Crystal & Symmetry & Case & Method & net magnetization [μ_B/atom] \\
\hline
MnFeO3 & R3 & - & DFT-r2SCAN & 0.80 \\
ZrTiZn4 & F-43m & - & BLYP & 0.32 \\
MnZn2CoSe4 & P-42m & +1.5% axial strain along [001] at fixed cross-section & DFT-r2SCAN & 1.00 \\
Ba2MnZn2As2O2 & I4/mmm & (001) in-plane biaxial strain of +1%, no out-of-plane cell relaxation & r2SCAN+rVV10 & 0.54 \\
Cu2Br3Cl & Pm & - & r2SCAN+D3(BJ) & 0.33 \\
SnFe3Ge2 & P6/mmm & -1% uniaxial deformation along [11-20] & DFT-PBEsol & 0.56 \\
MnTl12 & Im-3 & - & PBEsol+SOC & 0.30 \\
VTi2Se4Te2 & C2/m & - & DFT-HSE06 & 0.16 \\